DFT results

Q: What does HSE give for a-Al₂O₃/a-InGaZnO₄ interface with a nearby oxygen vacancy (a-InGaZnO₄ side of interface 2, d = 0.7 Å) (remark: one site in one model; shallow levels aren't counted; a lower structure may be missing)?
A: The equilibrium charge state over the entire bandgap of amorphous InGaZnO₄ is 2 e.

Task: estimate the HSE result for an O vacancy near the interface of amorphous SiO2 on amorphous InGaZnO4 (5.6 Å into the amorphous SiO2 from interface 1, at a site bonded to 2 Si) (remark: one site in one model; shallow levels aren't counted).
Answer: equilibrium charge state over the entire bandgap of amorphous InGaZnO₄ 2 e